Simulation summary

We ran B3LYP-D4/C-PCM with no outer waters on aqueous [Hg(C2H7NO)2]²⁺ (roughly seesaw, singlet, ligand bound by 2 alcohol OH and 2 amine N, protonated at coordinated alcohol O ×2; ligand, in any protonation state: ethanolamine) and found that its bond distance between the mercury centre and the ligand's amine N atom is 2.117 Å, its shortest bond length from Hg to the ligand's alcohol OH is 2.650 Å and its longest bond length from Hg to the ligand's alcohol OH is 2.675 Å.